DFT-PBEsol predicts that a sheet of BiSbTe3 (+4% uniaxial strain along a shortest lattice vector, other dimensions held) has an electron effective mass of 0.09 mₑ.
DFT (LDA) gives triclinic C6H12O6Re2S2 [P-1, No. 2] (remark: doubtful) an electron effective mass of 4.65 mₑ.